{"formula": "ScAgSn", "sg": "P-62m, No. 189", "xc": "r2SCAN", "K0 [GPa]": 87}
{"formula": "SmYbSe3", "sg": "Cmcm, No. 63", "xc": "r²SCAN+rVV10", "K0 [GPa]": 67}
{"formula": "La6Sb2PSe3", "sg": "C2/m, No. 12", "xc": "r²SCAN+rVV10", "K0 [GPa]": 68}
{"formula": "Ba3InGaSn2", "sg": "Imm2, No. 44", "xc": "r2SCAN", "K0 [GPa]": 32}
{"formula": "PbZrO3", "sg": "R-3", "xc": "r²SCAN+rVV10", "K0 [GPa]": 51, "experiment": "PbZrO3 (orthorhombic (I), Pbam): bulk modulus 154 GPa (K0' fixed at 4, Birch-Murnaghan fit, X-ray diffraction)"}
{"formula": "Y2PdZn4Ga3", "sg": "P-4m2, No. 115", "xc": "r2SCAN", "K0 [GPa]": 93}
{"formula": "Ag2AuSn", "sg": "I-4m2, No. 119", "xc": "r2SCAN", "K0 [GPa]": 94}
{"formula": "Na14Cd2O9", "sg": "P-3, No. 147", "xc": "r2SCAN", "K0 [GPa]": 56}
{"formula": "MgRh2ZnGa2", "sg": "P-3m1, No. 164", "xc": "r2SCAN", "K0 [GPa]": 137}
{"formula": "Zn2SnGeP4", "sg": "I-4", "xc": "r2SCAN", "K0 [GPa]": 79}
{"formula": "SrAlTaO5", "sg": "C2/c", "xc": "r2SCAN", "K0 [GPa]": 129}
{"formula": "BaSrInSn", "sg": "Amm2, No. 38", "xc": "r2SCAN", "K0 [GPa]": 30}
{"formula": "AuInS2", "sg": "R-3m, No. 166", "xc": "r2SCAN", "K0 [GPa]": 69}
{"formula": "YSc3Se6", "sg": "P21/m, No. 11", "xc": "r2SCAN", "K0 [GPa]": 60}
{"formula": "RhIr5Al6", "sg": "Cmmm", "xc": "r2SCAN", "K0 [GPa]": 245}
{"formula": "SrZrN2", "sg": "R-3m, No. 166", "xc": "r2SCAN", "K0 [GPa]": 162}
{"formula": "ScAuIn2", "sg": "I4/mmm", "xc": "r2SCAN", "K0 [GPa]": 82}
{"formula": "L12 Ni3Pd", "xc": "r2SCAN", "K0 [GPa]": 206}
{"formula": "YAg3P2S8", "sg": "C2/c, No. 15", "xc": "r2SCAN", "K0 [GPa]": 40}
{"formula": "La2BiSb", "sg": "R-3m, No. 166", "xc": "r²SCAN+rVV10", "K0 [GPa]": 55}
{"formula": "AgSc5S8", "sg": "F-43m, No. 216", "xc": "r2SCAN", "K0 [GPa]": 76}
{"formula": "hollandite-type KCr4O8", "xc": "r²SCAN+U", "K0 [GPa]": 156}
{"formula": "Cu2ZnHfS4", "sg": "I-42m, No. 121", "xc": "r2SCAN", "K0 [GPa]": 80}
{"formula": "Ni2TiGe", "sg": "P63/mmc, No. 194", "xc": "r2SCAN", "K0 [GPa]": 186}